DFT results

[PBEsol] rhombohedral Al2AsSb in No. 160, (11-20) surface plane, slab thickness = 10.5 Å: ⟨d_NN⟩ = 2.501 Å, slab thickness between the outermost nuclei = 9.241 Å, shortest interatomic distance = 2.428 Å
[r2SCAN+D4] monoclinic MgZnSi2N4 in No. 4, neutral vacant N site (Vac_{N}) (site 4 of 4), pure-element reservoirs, 32-atom supercell (remark: doubtful: it includes the strain energy of another functional's geometry): formation energy E_f = 6.1 eV
[PBEsol] rutile (TiO2), (001) surface plane, slab thickness = 7.3 Å (remark: doubtful: it includes the strain energy of another functional's geometry): surface energy = 1.8 J/m2 [experimental value: TiO2 (rutile, P42/mnm): mean surface energy = 2.2 J/m² (anhydrous surface)]
[PBE] orthorhombic Ca2PdCd in No. 38: calculated E_gap = 0.0 eV
[SCAN] rhombohedral perovskite LaAlO3, Ge replacing Al (Ge_{Al}), 1 in every 8 substituted (remark: doubtful: it includes the strain energy of another functional's geometry): substitution energy = 7.0 eV
[PBE] SnPbF4 in P4/mmm: B_0 = 79 GPa
[r2SCAN] orthorhombic ThFe2CSi in No. 63, (100) surface plane, slab thickness = 7.7 Å: density of states N(E) averaged over approximately E_F ± 0.2 eV = 0.634 states/eV per atom, spin polarisation near the Fermi level = -28.61 %, largest on-site spin moment = 1.782 μ_B
[PBEsol] tetragonal YPO4 (remark: doubtful): directionally averaged hole effective mass (harmonic mean) = 2.761 m_e